DFT results

- bixbyite In2O3 [Ia-3], Mo on In's site next to interstitial O, charge 0, spin 1/2, on the In site with 6 O at a mean 2.19 Å, about C1 symmetry: r²SCAN on HSE06 geometries net spin on all the In atoms 0.05 electrons, net spin on all the Mo atoms 0.81 electrons, net spin on all the O atoms 0.14 electrons